{"formula": "Mg5Sr", "sg": "P6/mmm", "xc": "DFT-r2SCAN", "volume per atom [Å^3/atom]": 27.9}
{"formula": "ordered Sn0.5625Si0.4375", "sg": "P3m1", "case": "pressure: 4 GPa", "xc": "SCAN", "average DOS within approximately ±0.4 eV of the Fermi level [states/eV per atom]": 0.159}
{"formula": "CSnTi2", "sg": "Ama2", "xc": "MACE-MPA-0 (machine-learned potential)", "E_f [eV atom⁻¹]": 0.26}
{"formula": "UCu2", "sg": "Cmcm", "xc": "DFT-PBEsol", "E_f [eV atom⁻¹]": 0.30}
{"formula": "RbIBr2", "sg": "R-3m", "case": "+2.4% uniaxial strain along [0001]", "xc": "MS1", "theoretical E_g [eV]": 2.41}
{"formula": "AgInIrMg", "sg": "P-43m", "xc": "MS2", "remark": "doubtful: it includes the strain energy of another functional's geometry", "energy relative to the F-43m ordering [meV per atom]": -8.957}
{"formula": "stibnite antimony trisulfide", "case": "-0.75% (100) biaxial strain", "experimental value": "unstrained Sb2S3 (orthorhombic, Pnma): band gap 1.7 eV (300 K)", "xc": "mBEEF", "theoretical E_g [eV]": 1.52}
{"formula": "Rb2PdF3I", "sg": "Amm2", "xc": "DFT-r2SCAN", "remark": "doubtful", "hole conductivity effective mass (directional harmonic mean) [mₑ]": 0.963}
{"formula": "Sr2ZnO3", "sg": "P-3m1", "case": "on the lattice of Ca2ZnO3", "xc": "LMBJ", "theoretical E_g [eV]": 4.90}
{"formula": "Ti5WCo4", "sg": "P4/mmm", "xc": "EAM (force field)", "Hill shear modulus [GPa]": 47.00, "VRH-averaged elastic modulus E [GPa]": 127.1, "elastic stiffness c11 [GPa]": 166.8, "elastic stiffness c12 [GPa]": 130.4, "elastic stiffness c13 [GPa]": 131.8, "elastic stiffness c33 [GPa]": 162.8}
{"formula": "O2Se2Sr2Zr", "sg": "I4/mmm", "xc": "TASK", "photon energy at which the absorption coefficient reaches 10 μm⁻¹ [eV]": 3.520, "reflectivity at 589 nm [%]": 15.35, "real part of the complex refractive index at 589 nm": 2.288, "absorption index k at 589 nm": 0.000, "real part of the complex refractive index at 193 nm": 2.605, "absorption index k at 193 nm": 1.200}
{"formula": "CoRh5", "sg": "P-3m1", "xc": "DFT-r2SCAN", "average DOS within approximately ±0.2 eV of the Fermi level [states/eV per atom]": 1.159, "spin polarisation near the Fermi level [%]": -12.96, "maximum local spin moment [μB]": 2.127}